We ran RPBE//rev-vdW-DF2 on the reaction Ru(CH2CHCHCH2)(PhEt)* → Ru(CH2CHCHCH2)* + PhEt* on Ru(0001) precovered with 5.0 O per nm² (1.59 nm² cell, PhEt: ethylbenzene) and found that its energy of the transition state relative to the gas-phase reactant is 0.64 eV and its energy of the transition state less that on the clean surface, both relative to the gas is 0.96 eV.